First-principles data

Calculations on the reaction O-[C3H9Si]* + HfCp2Cl2 → O-Hf(C5H5)2Cl* + [C3H9Si]Cl (HfCp2Cl2 = dichlorobis(cyclopentadienyl)hafnium) at a full inhibitor layer of (dimethylamino)trimethylsilane (bound by SiMe3(NMe2) + H* → SiC3H9* + C2H7N; 2.8 per nm²) on a-SiO$_{2}$ (4.1 OH/nm²) (1.45 nm² supercell) with ωB97M-V//r2SCAN+rVV10 (remark: not checked against measurements; a higher saddle may lie on the way; one patch of a glass that a learned potential made; the slab has a lower form) yield a transition-state energy referenced to the reactants at infinite separation of 1.78 eV and an E$_{a}$ from the adsorbed state of 2.54 eV.